Simulation summary

At the DD-PBE0 on HSE06 geometries level, the germanium–yttrium complex (Ge_Al–Y_Al) in sapphire (Al2O3) (charge 0, spin 1/2, about C3 symmetry, nucleus: O with 3 Al at 1.84 to 1.96 Å and 1 Ge at 1.98 Å, 1.98 Å from the atom with the most spin, mean of 3 alike) (remark: this charge is never the stable one) shows an isotropic part of the ¹⁷O hyperfine tensor of -132 MHz, a uniaxial hyperfine constant b of the oxygen-17 nucleus (A∥ = a + 2b) of -19.1 MHz, a ¹⁷O nuclear quadrupole coupling e²Qq/h of 2.58 MHz and an atomic spin population (Voronoi partitioning) of 0.114 electrons.
According to PBEsol on HSE06 geometries, Sc on Zr's site next to interstitial H in monoclinic ZrO2 (P21/c) (charge +1, spin 1/2, about C1 symmetry, nucleus: O with 3 Zr at 2.06 to 2.17 Å, 2.8 Å from the atom with the most spin) (remark: a lower, rearranged state exists) has an isotropic part of the ¹⁷O hyperfine tensor of -3.22 MHz, a uniaxial hyperfine constant b of the oxygen-17 nucleus (A∥ = a + 2b) of -7.86 MHz, a ¹⁷O nuclear quadrupole coupling e²Qq/h of 0.77 MHz and an atomic spin population (Voronoi partitioning) of 0.050 electrons.
At the PBEsol on HSE06 geometries level, the strontium–tantalum complex (Sr_Hf–Ta_Hf) in monoclinic HfO2 (charge 0, spin 1/2, about C1 symmetry, nucleus: O with 2 Hf at 2.03 to 2.09 Å, 1 O at 2.08 Å and 1 Sr at 2.37 Å, with the most spin) shows an isotropic part of the ¹⁷O hyperfine tensor of -36.4 MHz, a uniaxial hyperfine constant b of the oxygen-17 nucleus (A∥ = a + 2b) of -75.1 MHz, a ¹⁷O nuclear quadrupole coupling e²Qq/h of -7.05 MHz and an atomic spin population (Voronoi partitioning) of 0.474 electrons.
At the r2SCAN on HSE06 geometries level, the strontium–yttrium complex (Sr_Hf–Y_Hf) in HfZrO4 (Pc, no. 7) (polar orthorhombic phase, Hf and Zr in alternate (001) planes, charge 0, spin 1/2, about C1 symmetry, nucleus: O with 2 Zr at 2.07 to 2.26 Å, 1 Hf at 2.15 Å and 1 O at 2.30 Å, 2.3 Å from the atom with the most spin) (remark: a lower, rearranged state exists; in a test radical the isotropic part was over 25% off the all-electron value) shows an isotropic part of the ¹⁷O hyperfine tensor of -54.4 MHz and a uniaxial hyperfine constant b of the oxygen-17 nucleus (A∥ = a + 2b) of -44.8 MHz.